Calculated properties

Calculations on the (010) surface of Cr2Ag2SbS6 (C2/m) (16.1 Å film) with HSE06 yield a CBM depth below vacuum of 4.35 eV.

With HSE06, we obtain for monoclinic Fe16IrAu (C2/m) a calculated bandgap of 0.00 eV.

Calculations on orthorhombic In3Ga3P4As2 (Pmm2) with r2SCAN yield an a-axis lattice constant of 4.046 angstrom, a lattice parameter b of 4.056 angstrom and a cell length c of 17.35 angstrom.

With PBEsol, we obtain for a neutral Au-on-Ag antisite defect (Au_Ag) (10-fold site) in orthorhombic Au8Ag3Ga2 (Cmmm) (supercell of 26 atoms) a density of states within about 0.4 eV of the Fermi energy of 0.300 states/eV per atom.

Calculations on Si substituting for Ge in MgLu2Ge2 (P4/mbm) (1 in 12) with HISS yield a density of states within about 0.4 eV of the Fermi energy of 0.190 states/eV per atom.

With vdW-DF, we obtain for the (100) face of tetragonal Ba2InO3Cl (P4/nmm) (10.5 Å thick) a calculated E_g (direct) of 1.817 eV.

With WC, we obtain for O-site N (N_O) (next to 1 Ti) in monoclinic K2Ti2O5 (C2/m) (1 of 20 replaced) a M_tot per cell of 1 μ_B and a largest atomic spin magnetic moment of 0.739 μ_B.

Calculations on Ta-site Co (Co_Ta) (10-fold site) in orthorhombic Ta2Si (Pnma) (1 of 16 replaced) with PET-OMat-S (machine-learned potential) yield an energy of substitution of 0.49 eV.